{"compound": "Y6MgSi2Se14", "space_group": "P3", "method": "r2SCAN shifted to the HSE06 gap", "refractive index at long wavelengths": 2.69, "electronic permittivity": 7.26, "refractive index at 589 nm": 2.90, "birefringence at long wavelengths": 0.023, "birefringence at 589 nm": 0.025, "Abbe number": 10}
{"compound": "gallium uranium chloride Ga2UCl6", "space_group": "P2_1/c", "method": "r2SCAN+U shifted to the HSE06 gap", "refractive index at long wavelengths": 1.85, "electronic permittivity": 3.44, "refractive index at 589 nm": 1.90, "birefringence at long wavelengths": 0.035, "birefringence at 589 nm": 0.039, "Abbe number": 24}
{"compound": "MgCo2O4", "space_group": "Fd-3m", "method": "r2SCAN+U shifted to the HSE06 gap", "refractive index at long wavelengths": 2.18, "electronic permittivity": 4.76, "refractive index at 589 nm": 2.26, "Abbe number": 20, "onset of direct absorption at 1 per μm [eV]": 4.21, "computed onset above band gap [eV]": 0.06}
{"compound": "rubidium lanthanum neptunium oxide Rb3LaNp2O9", "space_group": "P-3m1", "method": "r2SCAN shifted to the HSE06 gap", "refractive index at long wavelengths": 2.05, "electronic permittivity": 4.22, "refractive index at 589 nm": 2.12, "birefringence at long wavelengths": 0.002, "birefringence at 589 nm": 0.003, "Abbe number": 21}
{"compound": "TmCuB5O10", "space_group": "Ibam", "method": "r2SCAN shifted to the HSE06 gap", "refractive index at long wavelengths": 1.66, "electronic permittivity": 2.77, "refractive index at 589 nm": 1.68, "birefringence at long wavelengths": 0.109, "birefringence at 589 nm": 0.116, "Abbe number": 71}
{"compound": "calcium platinum oxide Ca2Pt3O8", "space_group": "R-3m", "method": "r2SCAN shifted to the HSE06 gap", "refractive index at long wavelengths": 2.22, "electronic permittivity": 4.92, "refractive index at 589 nm": 2.30, "birefringence at long wavelengths": 0.220, "birefringence at 589 nm": 0.246, "Abbe number": 20}
{"compound": "C10H10Br2Cl4N2O2U", "space_group": "C2/m", "method": "r2SCAN+rVV10 shifted to the HSE06 gap", "refractive index at long wavelengths": 1.76, "electronic permittivity": 3.10, "refractive index at 589 nm": 1.80, "birefringence at long wavelengths": 0.291, "birefringence at 589 nm": 0.309, "Abbe number": 29}
{"compound": "potassium tungsten chloride KW3Cl9", "space_group": "P-31m", "method": "r2SCAN+U shifted to the HSE06 gap", "refractive index at long wavelengths": 2.19, "electronic permittivity": 4.80, "refractive index at 589 nm": 2.38, "birefringence at long wavelengths": 0.052, "birefringence at 589 nm": 0.243, "onset of direct absorption at 1 per μm [eV]": 1.59}
{"compound": "thallium silver scandium chloride Tl2AgScCl6", "space_group": "I4/m", "method": "r2SCAN+rVV10 shifted to the HSE06 gap", "refractive index at long wavelengths": 1.96, "electronic permittivity": 3.85, "refractive index at 589 nm": 2.01, "birefringence at long wavelengths": 0.017, "birefringence at 589 nm": 0.017, "Abbe number": 28}
{"compound": "barium hafnium sulfide Ba2HfS4", "space_group": "Pnma", "method": "r2SCAN+rVV10 shifted to the HSE06 gap", "refractive index at long wavelengths": 2.24, "electronic permittivity": 5.00, "refractive index at 589 nm": 2.34, "birefringence at long wavelengths": 0.077, "birefringence at 589 nm": 0.089, "Abbe number": 15}
{"compound": "RbLaMnWO6", "space_group": "P2_1", "method": "r2SCAN+U shifted to the HSE06 gap", "refractive index at long wavelengths": 2.14, "electronic permittivity": 4.57, "refractive index at 589 nm": 2.21, "birefringence at long wavelengths": 0.051, "birefringence at 589 nm": 0.068, "Abbe number": 20}
{"compound": "K3AsO3Se", "space_group": "P2_1/m", "method": "r2SCAN shifted to the HSE06 gap", "refractive index at long wavelengths": 1.74, "electronic permittivity": 3.04, "refractive index at 589 nm": 1.78, "birefringence at long wavelengths": 0.145, "birefringence at 589 nm": 0.171, "Abbe number": 26}
{"compound": "Fr2NaMoI6", "space_group": "Fm-3m", "method": "r2SCAN+U+rVV10 shifted to the HSE06 gap", "refractive index at long wavelengths": 2.03, "electronic permittivity": 4.11, "refractive index at 589 nm": 2.13, "onset of direct absorption at 1 per μm [eV]": 3.06, "computed onset above band gap [eV]": 0.50, "onset of direct absorption at 10 per μm [eV]": 3.32}
{"compound": "LiTiO2", "space_group": "Fddd", "method": "r2SCAN+U shifted to the HSE06 gap", "refractive index at long wavelengths": 2.33, "electronic permittivity": 5.43, "refractive index at 589 nm": 2.37, "birefringence at long wavelengths": 0.195, "birefringence at 589 nm": 0.175, "onset of direct absorption at 1 per μm [eV]": 1.82}
{"compound": "potassium thallium beryllium fluoride KTlBeF6", "space_group": "P2_1/m", "method": "r2SCAN shifted to the HSE06 gap", "refractive index at long wavelengths": 1.54, "electronic permittivity": 2.36, "refractive index at 589 nm": 1.55, "birefringence at long wavelengths": 0.024, "birefringence at 589 nm": 0.025, "Abbe number": 51}
{"compound": "Cs3Tl(SO4)2", "space_group": "P-3m1", "method": "r2SCAN shifted to the HSE06 gap", "refractive index at long wavelengths": 1.66, "electronic permittivity": 2.74, "refractive index at 589 nm": 1.67, "birefringence at long wavelengths": 0.007, "birefringence at 589 nm": 0.007, "Abbe number": 53}
{"compound": "Sr4SbS2", "space_group": "Cmcm", "method": "r2SCAN+rVV10 shifted to the HSE06 gap", "refractive index at long wavelengths": 2.74, "electronic permittivity": 7.50, "refractive index at 589 nm": 2.52, "birefringence at long wavelengths": 0.198, "birefringence at 589 nm": 0.299, "onset of direct absorption at 1 per μm [eV]": 0.88}
{"compound": "cesium sodium magnesium antimonide CsNaMg2Sb2", "space_group": "P4mm", "method": "r2SCAN+rVV10 shifted to the HSE06 gap", "refractive index at long wavelengths": 2.74, "electronic permittivity": 7.53, "refractive index at 589 nm": 3.34, "birefringence at long wavelengths": 0.058, "birefringence at 589 nm": 0.136, "onset of direct absorption at 1 per μm [eV]": 1.55}
{"compound": "yttrium selenide YSe3", "space_group": "C2", "method": "r2SCAN+rVV10 shifted to the HSE06 gap", "refractive index at long wavelengths": 2.74, "electronic permittivity": 7.48, "refractive index at 589 nm": 3.26, "birefringence at long wavelengths": 0.414, "birefringence at 589 nm": 0.537, "onset of direct absorption at 1 per μm [eV]": 1.91}
{"compound": "cadmium oxide CdO", "space_group": "P6_3/m", "method": "r2SCAN shifted to the HSE06 gap", "refractive index at long wavelengths": 2.03, "electronic permittivity": 4.13, "refractive index at 589 nm": 2.18, "birefringence at long wavelengths": 0.084, "birefringence at 589 nm": 0.154, "onset of direct absorption at 1 per μm [eV]": 1.49, "lab value": "CdO (Fm-3m): electronic permittivity = 5.4; CdO (NaCl type, Fm-3m): refractive index = 2.49 (average over various wavelengths)"}
{"compound": "calcium bismuth manganese oxide Ca2BiMnO6", "space_group": "C2/m", "method": "r2SCAN+U shifted to the HSE06 gap", "refractive index at long wavelengths": 2.29, "electronic permittivity": 5.24, "refractive index at 589 nm": 2.53, "birefringence at long wavelengths": 0.214, "birefringence at 589 nm": 0.437, "onset of direct absorption at 1 per μm [eV]": 2.43}
{"compound": "K3Y2CrSe6", "space_group": "C2/m", "method": "r2SCAN+rVV10 shifted to the HSE06 gap", "refractive index at long wavelengths": 2.40, "electronic permittivity": 5.75, "refractive index at 589 nm": 2.72, "birefringence at long wavelengths": 0.173, "birefringence at 589 nm": 0.355, "onset of direct absorption at 1 per μm [eV]": 2.25}
{"compound": "CeScO3Cl", "space_group": "C2/m", "method": "r2SCAN shifted to the HSE06 gap", "refractive index at long wavelengths": 2.07, "electronic permittivity": 4.28, "refractive index at 589 nm": 2.16, "birefringence at long wavelengths": 0.097, "birefringence at 589 nm": 0.118, "Abbe number": 15}
{"compound": "C10H4Ba2O9", "space_group": "C2/c", "method": "r2SCAN+rVV10 shifted to the HSE06 gap", "refractive index at long wavelengths": 1.82, "electronic permittivity": 3.32, "refractive index at 589 nm": 1.87, "birefringence at long wavelengths": 0.220, "birefringence at 589 nm": 0.252, "Abbe number": 22}
{"compound": "rubidium cerium protactinium telluride Rb3Ce3PaTe8", "space_group": "R-3m", "method": "r2SCAN+rVV10 shifted to the HSE06 gap", "refractive index at long wavelengths": 2.27, "electronic permittivity": 5.15, "refractive index at 589 nm": 2.45, "birefringence at long wavelengths": 0.170, "birefringence at 589 nm": 0.266, "onset of direct absorption at 1 per μm [eV]": 2.18}
{"compound": "MgN2I2", "space_group": "C2/m", "method": "r2SCAN+rVV10 shifted to the HSE06 gap", "refractive index at long wavelengths": 1.84, "electronic permittivity": 3.38, "refractive index at 589 nm": 1.88, "birefringence at long wavelengths": 0.089, "birefringence at 589 nm": 0.097, "Abbe number": 27}
{"compound": "sodium silver yttrium chloride Na2AgYCl6", "space_group": "R3", "method": "r2SCAN+rVV10 shifted to the HSE06 gap", "refractive index at long wavelengths": 1.72, "electronic permittivity": 2.97, "refractive index at 589 nm": 1.75, "birefringence at long wavelengths": 0.004, "birefringence at 589 nm": 0.004, "Abbe number": 39}
{"compound": "calcite-type ScBO3", "space_group": "R-3c", "method": "r2SCAN shifted to the HSE06 gap", "refractive index at long wavelengths": 1.82, "electronic permittivity": 3.32, "refractive index at 589 nm": 1.84, "birefringence at long wavelengths": 0.059, "birefringence at 589 nm": 0.061, "Abbe number": 52, "lab value": "refractive index = 1.872 (calcite type, in the basal plane)"}
{"compound": "lithium strontium copper fluoride LiSrCuF6", "space_group": "P312", "method": "r2SCAN shifted to the HSE06 gap", "refractive index at long wavelengths": 1.54, "electronic permittivity": 2.36, "refractive index at 589 nm": 1.57, "birefringence at long wavelengths": 0.006, "birefringence at 589 nm": 0.008, "Abbe number": 26}
{"compound": "potassium uranium molybdenum oxide K4U3MoO12", "space_group": "I4/mmm", "method": "r2SCAN+U shifted to the HSE06 gap", "refractive index at long wavelengths": 2.21, "electronic permittivity": 4.88, "refractive index at 589 nm": 2.54, "birefringence at long wavelengths": 0.047, "birefringence at 589 nm": 0.264, "onset of direct absorption at 1 per μm [eV]": 2.13}
{"compound": "silver magnesium aluminum sulfide AgMg2AlS4", "space_group": "I-42m", "method": "r2SCAN shifted to the HSE06 gap", "refractive index at long wavelengths": 2.11, "electronic permittivity": 4.44, "refractive index at 589 nm": 2.18, "birefringence at long wavelengths": 0.037, "birefringence at 589 nm": 0.044, "Abbe number": 21}
{"compound": "Li2Ag2MgCl6", "space_group": "C2/m", "method": "r2SCAN shifted to the HSE06 gap", "refractive index at long wavelengths": 1.80, "electronic permittivity": 3.23, "refractive index at 589 nm": 1.82, "birefringence at long wavelengths": 0.032, "birefringence at 589 nm": 0.036, "Abbe number": 42}